Fe4ScB (#191) by r2SCAN meta-GGA -> mean Bader charge (Sc) 1.59 e, mean Bader charge (Fe) -0.19 e, mean Bader charge (B) -0.82 e
W2CuNdO8 (#2) by r2SCAN meta-GGA -> mean Bader charge (Nd) 2.36 e, mean Bader charge (Cu) 0.80 e, mean Bader charge (W) 3.08 e, mean Bader charge (O) -1.16 e
HgAlCl4 (P-1) by r2SCAN+rVV10 -> mean Bader charge (Hg) 0.57 e, mean Bader charge (Al) 2.46 e, mean Bader charge (Cl) -0.76 e
Mg2Ni2RhZn5 (P4/mbm) by r2SCAN meta-GGA -> mean Bader charge (Mg) 1.58 e, mean Bader charge (Ni) -0.89 e, mean Bader charge (Rh) -0.78 e, mean Bader charge (Zn) -0.12 e
CrTi3V2P6O24 (#146) by r2SCAN+U -> mean Bader charge (Cr) 2.01 e, mean Bader charge (Ti) 2.37 e, mean Bader charge (V) 1.63 e, mean Bader charge (P) 3.91 e, mean Bader charge (O) -1.49 e
CsC3N3Se3 (#15) by r2SCAN+rVV10 -> mean Bader charge (Cs) 0.91 e, mean Bader charge (C) 0.74 e, mean Bader charge (N) -1.31 e, mean Bader charge (Se) 0.26 e
Mg3LaSb3 (#148) by r2SCAN+rVV10 -> mean Bader charge (La) 1.63 e, mean Bader charge (Mg) 1.55 e, mean Bader charge (Sb) -2.09 e
GaScS2 (#194) by r2SCAN meta-GGA -> mean Bader charge (Sc) 1.85 e, mean Bader charge (Ga) 0.66 e, mean Bader charge (S) -1.26 e
ZrTmSb (#139) by r2SCAN meta-GGA -> mean Bader charge (Tm) 1.41 e, mean Bader charge (Zr) 0.56 e, mean Bader charge (Sb) -1.98 e
Al5GaY6 (#65) by r2SCAN meta-GGA -> mean Bader charge (Y) 1.35 e, mean Bader charge (Ga) -1.46 e, mean Bader charge (Al) -1.33 e
MoKRbS4 (#11) by r2SCAN+rVV10 -> mean Bader charge (Rb) 0.85 e, mean Bader charge (K) 0.83 e, mean Bader charge (Mo) 1.62 e, mean Bader charge (S) -0.82 e
In7AuBa2 (#99) by r2SCAN meta-GGA -> mean Bader charge (Ba) 1.27 e, mean Bader charge (Au) -1.14 e, mean Bader charge (In) -0.20 e
Zn2Ni2Sr3As4 (#164) by r2SCAN meta-GGA -> mean Bader charge (Sr) 1.41 e, mean Bader charge (Ni) -0.28 e, mean Bader charge (Zn) 0.55 e, mean Bader charge (As) -1.19 e
AuAs2 (#15) by r2SCAN meta-GGA -> mean Bader charge (Au) -0.15 e, mean Bader charge (As) 0.08 e
K3Cs3GeI8 (#166) by r2SCAN+rVV10 -> mean Bader charge (Cs) 0.81 e, mean Bader charge (K) 0.83 e, mean Bader charge (Ge) 0.81 e, mean Bader charge (I) -0.72 e
CsCl-type GdAl (Pm-3m) by r2SCAN meta-GGA -> mean Bader charge (Gd) 1.12 e, mean Bader charge (Al) -1.12 e